DFT results

BaCrSn2F8 in P-1 | r2SCAN+U+rVV10 | isochoric specific heat at 298 K 0.463 J/(g K)